DFT results

| formula | space group | theory | result |
|---|---|---|---|
| InAl5N4P2 | #156 | MS1 | near-Fermi-level density of states (DOS, window half-width ≈ 0.4 eV) 0.111 states/eV per atom |
| Co2AgAl2 | #12 | HSEsol | near-Fermi-level density of states (DOS, window half-width ≈ 0.4 eV) 0.215 states/eV per atom; DOS spin polarization near E_F 12.06 %; largest on-site spin moment 1.925 μ_B |